Measurements on HgTe (F-43m) find a band gap of 0.0 eV (300 K). We ran r2SCAN meta-GGA on cinnabar mercury(II) telluride and found that its calculated bandgap is 0.97 eV. When tantalum hafnium carbide (TaHf2C3) in Immm is calculated with SCAN, the calculated bandgap is 0.00 eV. We ran r2SCAN meta-GGA on ordered Ge0.5Si0.5O2 in Cmmm and found that its calculated bandgap is 3.83 eV. We ran HSE06 hybrid DFT on zirconium vanadium oxide (Zr3VO8) in Pm-3m and found that its highest spin moment of any atom is 1.015 Bohr magnetons. When ruthenium nickel germanide (RuNiGe2) in P4/mmm (shear strain of +5.4% between the [110] and [001] directions) is calculated with r2SCAN meta-GGA, the D(E) averaged from about 0.2 eV below to about 0.2 eV above EF is 0.458 states/eV per atom, the average vF is 4.452 10⁵ m/s, the strain energy is 3.961 meV/atom and the shear stress τ is 1.929 GPa. We ran DFT (PBE) on ZrSi5N8 in Pm and found that its cell volume per atom is 11.7 Å3/atom. When titanium platinum silicide (Ti3PtSi4) in Pm ((001) biaxial strain, ε = +3%) is calculated with r2SCAN meta-GGA, the D(E) averaged from about 0.2 eV below to about 0.2 eV above EF is 0.639 states/eV per atom. We ran PBE0@PBE on KPd2O3 in R-3m and found that its calculated bandgap is 2.44 eV. When the V-Al-Sn compound V12AlSn3 in Pmmm (at a pressure of 20 GPa) is calculated with DFT (PBE), the cell volume per atom is 13.5 Å3/atom. We ran HSE06@PBE on SnCO4 in P21 and found that its calculated bandgap is 3.49 eV. We ran DFT (PBEsol) on Sn2Pb2Se3Te in P4/mmm and found that its cell volume per atom is 28.8 Å3/atom. We ran PET-MAD-S 1.6 (machine-learned potential) on the Ag-Hg-Bi compound Ag2HgBi in F-43m and found that its formation energy from the elements is 0.21 eV/atom.